Computed values

When a Hf atom (bonded to 6 O at 2.01 to 2.18 Å; 2.2 Å from the defect's centre; 6.0 Å into the amorphous HfO2 from the interface) at an O vacancy (charge +2; 6.4 Å into the amorphous HfO2 from the interface) in a stack of amorphous HfO2 on monolayer WSe2 is calculated with HSE06 on HSE06+D3(BJ) geometries (remark: one small model of the interface; includes a wider rearrangement of the stack; an unsure alignment; atoms move off their sites; the defect has rebonded away from its first site), the ground-state IAO charge of Hf is 1.55 e. We ran HSE06 hybrid DFT on a Hf atom (bonded to 6 O at 1.95 to 2.49 Å; 0.8 Å into the amorphous SiO2 from the SiO2/HfO2 interface nearest the channel's lower face) in a stack of HfO2/SiO2 bilayer on (001)-oriented Si0.75Ge0.25 epitaxially strained to the Si lattice (remark: one small model of the interface; the alloy is an ordered stand-in) and found that its ground-state IAO charge of Hf is 1.65 e. We ran HSE06 hybrid DFT on a Hf atom (bonded to 6 O at 2.02 to 2.16 Å; 2.3 Å from the defect's centre; 6.5 Å into the orthorhombic Hf0.5Zr0.5O2 from the interface) at an O vacancy (charge +2; 5.9 Å into the orthorhombic Hf0.5Zr0.5O2 from the interface) in a stack of interface model of orthorhombic Hf0.5Zr0.5O2(100) on a-SiO2 (remark: one small model of the interface; the alloy is an ordered stand-in) and found that its ground-state IAO charge of Hf is 1.53 e.